DFT results

## gaseous RuF(CO), name: carbonylfluororuthenium
ωB97M-V//ωB97X-D3(BJ) results
Ru 4d contribution to the orbital occupied by the extra electron at the optimized anion geometry: 100 %
root-mean-square (RMS) radius of the orbital occupied by the extra electron in the geometry-optimized anion: 1.1 Å

## gaseous Ru(C2H4)(CO), name: carbonyl(ethylene)ruthenium
ωB97M-V//ωB97X-D3(BJ) results
Ru 4d contribution to the orbital occupied by the extra electron at the optimized anion geometry: 67 %
Ru 5s contribution to the orbital occupied by the extra electron at the optimized anion geometry: 25 %
C 2p contribution to the orbital occupied by the extra electron at the optimized anion geometry: 6 %
root-mean-square (RMS) radius of the orbital occupied by the extra electron in the geometry-optimized anion: 1.6 Å

## gaseous Ru(acac)(CO), name: (acetylacetonato)(carbonyl)ruthenium
ωB97M-V//ωB97X-D3(BJ) results
remark: a ground state's spin is unsure
Ru 4d contribution to the orbital occupied by the extra electron at the optimized anion geometry: 49 %
Ru 5s contribution to the orbital occupied by the extra electron at the optimized anion geometry: 29 %
O 2p contribution to the orbital occupied by the extra electron at the optimized anion geometry: 8 %
C 2p contribution to the orbital occupied by the extra electron at the optimized anion geometry: 5 %
fraction of the excess-electron orbital not spanned by the occupied free-atom shells at the anion equilibrium geometry: 5 %
root-mean-square (RMS) radius of the orbital occupied by the extra electron in the geometry-optimized anion: 1.7 Å

## gaseous RuMe(CO), name: carbonyl(methyl)ruthenium
ωB97M-V//ωB97X-D3(BJ) results
remark: a ground state's spin is unsure
Ru 4d contribution to the orbital occupied by the extra electron at the optimized anion geometry: 100 %
root-mean-square (RMS) radius of the orbital occupied by the extra electron in the geometry-optimized anion: 1.1 Å

## gaseous Ru(CO)(CNMe), name: carbonyl(methyl isocyanide)ruthenium
ωB97M-V//ωB97X-D3(BJ) results
Ru 4d contribution to the orbital occupied by the extra electron at the optimized anion geometry: 49 %
C 2p contribution to the orbital occupied by the extra electron at the optimized anion geometry: 23 %
C 2s contribution to the orbital occupied by the extra electron at the optimized anion geometry: 8 %
fraction of the excess-electron orbital not spanned by the occupied free-atom shells at the anion equilibrium geometry: 8 %
root-mean-square (RMS) radius of the orbital occupied by the extra electron in the geometry-optimized anion: 1.9 Å

## gaseous RuI(CO)4, name: tetracarbonyliodoruthenium
ωB97M-V//ωB97X-D3(BJ) results
Ru 4d contribution to the orbital occupied by the extra electron at the optimized anion geometry: 41 %
I 5p contribution to the orbital occupied by the extra electron at the optimized anion geometry: 20 %
C 2p contribution to the orbital occupied by the extra electron at the optimized anion geometry: 17 %
O 2p contribution to the orbital occupied by the extra electron at the optimized anion geometry: 10 %
C 2s contribution to the orbital occupied by the extra electron at the optimized anion geometry: 8 %
root-mean-square (RMS) radius of the orbital occupied by the extra electron in the geometry-optimized anion: 2.1 Å

## gaseous RuCpMe(CO), name: carbonyl(cyclopentadienyl)(methyl)ruthenium
ωB97M-V//ωB97X-D3(BJ) results
Ru 4d contribution to the orbital occupied by the extra electron at the optimized anion geometry: 60 %
C 2p contribution to the orbital occupied by the extra electron at the optimized anion geometry: 30 %
root-mean-square (RMS) radius of the orbital occupied by the extra electron in the geometry-optimized anion: 1.8 Å

## gaseous RuMeF2, name: difluoro(methyl)ruthenium
ωB97M-V//ωB97X-D3(BJ) results
Ru 4d contribution to the orbital occupied by the extra electron at the optimized anion geometry: 73 %
Ru 5s contribution to the orbital occupied by the extra electron at the optimized anion geometry: 20 %
root-mean-square (RMS) radius of the orbital occupied by the extra electron in the geometry-optimized anion: 1.4 Å

## gaseous Ru(C2H4)(CO)3, name: tricarbonyl(ethylene)ruthenium
ωB97M-V//ωB97X-D3(BJ) results
Ru 4d contribution to the orbital occupied by the extra electron at the optimized anion geometry: 42 %
C 2p contribution to the orbital occupied by the extra electron at the optimized anion geometry: 24 %
C 2s contribution to the orbital occupied by the extra electron at the optimized anion geometry: 13 %
O 2p contribution to the orbital occupied by the extra electron at the optimized anion geometry: 9 %
fraction of the excess-electron orbital not spanned by the occupied free-atom shells at the anion equilibrium geometry: 9 %
root-mean-square (RMS) radius of the orbital occupied by the extra electron in the geometry-optimized anion: 1.8 Å

## gaseous RuCpEt, name: (cyclopentadienyl)(ethyl)ruthenium
ωB97M-V//ωB97X-D3(BJ) results
Ru 4d contribution to the orbital occupied by the extra electron at the optimized anion geometry: 58 %
C 2p contribution to the orbital occupied by the extra electron at the optimized anion geometry: 27 %
Ru 5s contribution to the orbital occupied by the extra electron at the optimized anion geometry: 6 %
fraction of the excess-electron orbital not spanned by the occupied free-atom shells at the anion equilibrium geometry: 5 %
root-mean-square (RMS) radius of the orbital occupied by the extra electron in the geometry-optimized anion: 1.8 Å

## gaseous RuMeF3, name: trifluoro(methyl)ruthenium
ωB97M-V//ωB97X-D3(BJ) results
Ru 4d contribution to the orbital occupied by the extra electron at the optimized anion geometry: 77 %
Ru 5s contribution to the orbital occupied by the extra electron at the optimized anion geometry: 13 %
F 2p contribution to the orbital occupied by the extra electron at the optimized anion geometry: 4 %
C 2p contribution to the orbital occupied by the extra electron at the optimized anion geometry: 4 %
root-mean-square (RMS) radius of the orbital occupied by the extra electron in the geometry-optimized anion: 1.2 Å

## gaseous Ru(OAc)2, name: bis(acetato)ruthenium
ωB97M-V//ωB97X-D3(BJ) results
Ru 4d contribution to the orbital occupied by the extra electron at the optimized anion geometry: 72 %
Ru 5s contribution to the orbital occupied by the extra electron at the optimized anion geometry: 24 %
root-mean-square (RMS) radius of the orbital occupied by the extra electron in the geometry-optimized anion: 1.5 Å

## gaseous RuBr2(CO)2, name: dibromodicarbonylruthenium
ωB97M-V//ωB97X-D3(BJ) results
Ru 4d contribution to the orbital occupied by the extra electron at the optimized anion geometry: 48 %
Br 4p contribution to the orbital occupied by the extra electron at the optimized anion geometry: 43 %
O 2p contribution to the orbital occupied by the extra electron at the optimized anion geometry: 5 %
root-mean-square (RMS) radius of the orbital occupied by the extra electron in the geometry-optimized anion: 2.0 Å

## gaseous Ru(O)H2, name: dihydridooxoruthenium
ωB97M-V//ωB97X-D3(BJ) results
Ru 4d contribution to the orbital occupied by the extra electron at the optimized anion geometry: 81 %
Ru 5s contribution to the orbital occupied by the extra electron at the optimized anion geometry: 12 %
root-mean-square (RMS) radius of the orbital occupied by the extra electron in the geometry-optimized anion: 1.3 Å

## gaseous RuH2F2, name: difluorodihydridoruthenium
ωB97M-V//ωB97X-D3(BJ) results
Ru 4d contribution to the orbital occupied by the extra electron at the optimized anion geometry: 85 %
F 2p contribution to the orbital occupied by the extra electron at the optimized anion geometry: 14 %
root-mean-square (RMS) radius of the orbital occupied by the extra electron in the geometry-optimized anion: 1.2 Å

## gaseous RuMeCl2, name: dichloro(methyl)ruthenium
ωB97M-V//ωB97X-D3(BJ) results
Ru 4d contribution to the orbital occupied by the extra electron at the optimized anion geometry: 78 %
Ru 5s contribution to the orbital occupied by the extra electron at the optimized anion geometry: 10 %
Cl 3p contribution to the orbital occupied by the extra electron at the optimized anion geometry: 9 %
root-mean-square (RMS) radius of the orbital occupied by the extra electron in the geometry-optimized anion: 1.4 Å

## gaseous RuF2(NH2), name: amidodifluororuthenium
ωB97M-V//ωB97X-D3(BJ) results
Ru 4d contribution to the orbital occupied by the extra electron at the optimized anion geometry: 72 %
Ru 5s contribution to the orbital occupied by the extra electron at the optimized anion geometry: 23 %
root-mean-square (RMS) radius of the orbital occupied by the extra electron in the geometry-optimized anion: 1.4 Å

## gaseous RuOI2, name: diiodooxoruthenium
ωB97M-V//ωB97X-D3(BJ) results
Ru 4d contribution to the orbital occupied by the extra electron at the optimized anion geometry: 64 %
O 2p contribution to the orbital occupied by the extra electron at the optimized anion geometry: 26 %
I 5p contribution to the orbital occupied by the extra electron at the optimized anion geometry: 6 %
root-mean-square (RMS) radius of the orbital occupied by the extra electron in the geometry-optimized anion: 1.5 Å

## gaseous RuHCl2, name: dichlorohydridoruthenium
ωB97M-V//ωB97X-D3(BJ) results
Ru 4d contribution to the orbital occupied by the extra electron at the optimized anion geometry: 79 %
Cl 3p contribution to the orbital occupied by the extra electron at the optimized anion geometry: 12 %
Ru 5s contribution to the orbital occupied by the extra electron at the optimized anion geometry: 8 %
root-mean-square (RMS) radius of the orbital occupied by the extra electron in the geometry-optimized anion: 1.4 Å

## gaseous RuH2(PF3)2, name: dihydridobis(trifluorophosphine)ruthenium
ωB97M-V//ωB97X-D3(BJ) results
Ru 4d contribution to the orbital occupied by the extra electron at the optimized anion geometry: 74 %
Ru 5s contribution to the orbital occupied by the extra electron at the optimized anion geometry: 15 %
H 1s contribution to the orbital occupied by the extra electron at the optimized anion geometry: 7 %
root-mean-square (RMS) radius of the orbital occupied by the extra electron in the geometry-optimized anion: 1.3 Å